Calculated properties

We ran BEEF-vdW on ScNi3 (space group Pm-3m, #221) and found that its density is 7.06 g/cm³.

When interstitial H in Rb2Na3AlO4 (space group C2) is calculated with the study of a defect in DD-RSH-CAM (on r2SCAN's structures), the interstitial hydrogen's donor level below the conduction-band bottom, by DD-RSH-CAM is 1.41 eV, the defect's acceptor level by DD-RSH-CAM, above the valence-band top is 4.96 eV and the defect's deepest level by DD-RSH-CAM, from the nearer band edge is 1.41 eV.

We ran GW (G₀W₀@r2SCAN) on Ac8(AsO3)7(AsO4) (space group P1, #1) (start: r²SCAN) and found that its calculated band gap is 5.80 eV.

When Mg2Rh2PdSn4 (space group P3m1, #156) is calculated with r²SCAN, the density is 7.43 g/cm³, the energy above competing phases is 17 meV/atom, the cohesive energy is 3.97 eV/atom and the states at Fermi level is 0.46 per eV per atom.

We ran r2SCAN+rVV10 on rock-salt lead selenide (space group Fm-3m, #225) and found that its magnetic moment is 0.00 μB per atom.

When CaZnSi (space group P-6m2, #187) is calculated with r²SCAN, the formation energy is -0.52 eV per atom.

When NbBO4 (space group I41/amd, #141) is calculated with HSE, the calculated least direct gap is 4.30 eV.

When SmLu2Pd2 (space group R3, #146) is calculated with r²SCAN, the formation energy is -0.74 eV per atom.

We ran HSE (33% exact exchange) on CuInSe2 with a CuGaSe2 content of 30% and zinc doping of 10^17 cm⁻³, for a growth temperature of 600 °C, an anion share of 1 and a copper share of 1 and found that its acceptor level is 0.0393 eV.

When the F–Si–Si(O)(O)–CH3 surface dimer under −1% strain is calculated with GGA-PBE, the strain and crowding energy is 1.00 eV per dimer and the ionisation energy is 4.53 eV.

We ran r²SCAN on Ti7N8 (space group Fm-3m) and found that its formation energy is -1.83 eV per atom.

When Tl3NbS4 (space group I-43m, #217) is calculated with G0W0 with spin-orbit coupling, the calculated band gap is 2.94 eV. Experimentally, it has an optical gap of 2.5 eV (optical transmittance edge).

When Be-doped BAs (10^19.2 cm⁻³) grown at 900 °C with an anion share of 0.5 is calculated with VASP (PBEsol with hybrid band edges) (remark: in holes, at the solubility limit), the log10 of the doping limit per cm³ is 19.22.

We ran VASP (HSE06, coarse mesh) on GaIn3As3P under +2% strain and found that its radiative coefficient B is 0.784 10⁻¹⁰ cm³/s, its log10 of the direct electron Auger coefficient Cn is -28.72 cm⁶/s and its height of the lowest X or L valley is 0.573 eV.

We ran r²SCAN on Rb3Cd2Cl2F5 (space group I4/mmm, #139) and found that its formation energy is -2.52 eV per atom.

When Ra2PdAu (space group Fm-3m) is calculated with r²SCAN, the volume is 32.9 Å³ per atom.